First-principles data

| Compound | Symmetry | Functional | Remark | Mixing energy relative to ZrGe₂SiO₈ and ZrHf₂SiO₈ in the Pmmm structure [meV atom⁻¹] |
|---|---|---|---|---|
| HfZrGeSiO₈ | Pmmm | B3LYP | doubtful: it includes the strain energy of another functional's geometry | 29.70 |